Cd2GeSe4 (space group I-42m) / GGA-PBEsol / shear modulus (Hill average): 13.40 GPa / Young's modulus (Hill average): 34.88 GPa / elastic constant C11: 43.19 GPa / elastic constant C12: 17.14 GPa / elastic constant C13: 26.08 GPa